DFT results

formula	space group	method	remark	result
BaSn2S3	P21/m, No. 11	r2SCAN + spin-orbit coupling	-	valence-band spin splitting 0.00 meV; spin-splitting coefficient αVB 0.00 eV Å; conduction-band spin splitting 0.00 meV; spin-splitting coefficient α for conduction electrons 0.00 eV Å
K3Mg2US6	C2/m, No. 12	r²SCAN	-	μ0M 0.041 T
BaGeRuO5	C2/c, No. 15	HSE06	-	computed minimum direct energy gap 2.06 eV
La5Zn	P4/mmm, No. 123	r²SCAN	-	closest La–Zn contact distance 3.24 Å; first-neighbor distance r(La–La) 3.62 Å
CsZn2HP2O8	Cmce, No. 64	HSE06	-	computed energy gap 6.03 eV
BaPt2In2	C2/c, No. 15	r²SCAN	-	average partial charge on barium by Bader partitioning 1.33 e; average partial charge on platinum by Bader partitioning -1.10 e; average partial charge on indium by Bader partitioning 0.43 e
CdZnTe2	Cm	r2SCAN + spin-orbit coupling	-	valence-band spin splitting 0.00 meV; conduction-band spin splitting 0.00 meV
Sc2CoIn8	P4/mmm, No. 123	r²SCAN	-	indium 5p occupation number per atom 2.1; occupied In 5p band centre relative to EF -3.60 eV
SrBi2Se4	Cmcm	r2SCAN+rVV10	-	volume 29.3 Å³/atom
Ta2InB	P63/mmc, No. 194	r²SCAN	-	average atomic basin volume of tantalum from Bader analysis 15.0 Å3; average atomic basin volume of indium from Bader analysis 22.9 Å3; average atomic basin volume of boron from Bader analysis 11.9 Å3
C7H4BrF2NO	P212121	r2SCAN+rVV10	-	principal EFG component Vzz at the O site -14.1 ×10²¹ V/m²; O quadrupolar asymmetry parameter ηQ 0.29; magnitude of CQ(O) 8.74 MHz; highest zero-field quadrupole resonance frequency of the O nuclei 2.58 MHz; principal EFG component Vzz at the N site -7.24 ×10²¹ V/m²; N quadrupolar asymmetry parameter ηQ 0.56
Ti10Ga3As3	P-62m, No. 189	r²SCAN	-	ε2 at 3 eV excluding the intraband (Drude) term 11; ε2 at 5 eV excluding the intraband (Drude) term 11
CsRb2Ga3F12	R-3m, No. 166	r²SCAN	-	volume 16.2 Å³/atom
Sc2Zr	C2/m, No. 12	r²SCAN	-	resistivity × MFP, worst axis 33.5 ×10⁻¹⁶ Ω m²; transport spin polarization Pt 14 %
TiFeIr2	P4/mmm, No. 123	r²SCAN	-	N_3d(EF) of Ti in states/(eV·Ti atom) 0.68; N_3d(EF) of Fe in states/(eV·Fe atom) 1.14; N_5d(EF) of Ir in states/(eV·Ir atom) 0.34
C10H12IN5O3	P21, No. 4	r2SCAN + spin-orbit coupling	-	valence-band spin splitting 4 meV; conduction-band spin splitting 1 meV
Sr3Ag4In2	C2/m, No. 12	r²SCAN	metallic, and in good metals electrons carry most of the heat	Pugh's ratio B/G 2.98; longitudinal sound velocity 3.12 km/s; shear sound velocity 1.50 km/s; mean sound velocity vm 1.69 km/s; characteristic Debye temperature Θ 167 K; minimum lattice thermal conductivity 0.37 W/(m·K)
BiCr4Se8	R-3m	r²SCAN	-	average partial charge on bismuth by Bader partitioning 1.29 e; average partial charge on chromium by Bader partitioning 1.24 e; average partial charge on selenium by Bader partitioning -0.78 e
AuGeS	Amm2	r²SCAN	-	principal EFG component Vzz at the Ge site 7.65 ×10²¹ V/m²; Ge quadrupolar asymmetry parameter ηQ 0.82; magnitude of CQ(Ge) 36.2 MHz; highest zero-field quadrupole resonance frequency of the Ge nuclei 5.70 MHz; principal EFG component Vzz at the S site -7.37 ×10²¹ V/m²; S quadrupolar asymmetry parameter ηQ 0.48
Ag2Al2Te3S	C2, No. 5	r2SCAN+rVV10	-	electron m* at 2° relative to the a axis 0.18 mₑ; me*[010] 0.20 mₑ; electron effective mass in a direction tilted 2 degrees from the perpendicular to the ab plane 0.20 mₑ
MgPd4In3	I4/mmm	r²SCAN	-	average partial charge on magnesium by Bader partitioning 1.61 e; average partial charge on palladium by Bader partitioning -0.82 e; average partial charge on indium by Bader partitioning 0.55 e
LiSr2PtO6	P21/c, No. 14	HSE06	-	computed energy gap 0.64 eV
AgSi2BO6	C2/c, No. 15	r2SCAN shifted to the HSE06 gap	-	refractive index at 589 nm for light polarized along b 1.65; refractive index n along [100] at λ = 589 nm 1.65; refractive index along c* at a wavelength of 589 nm 1.67
RbMnBi	P4/nmm, No. 129	r2SCAN+rVV10	-	net spin moment 0.00 μB per atom